| Crystal | Symmetry | Functional | Average volume per atom [Å³/atom] |
|---|---|---|---|
| La2CoRuO6 | P21/c | r²SCAN+U | 13 |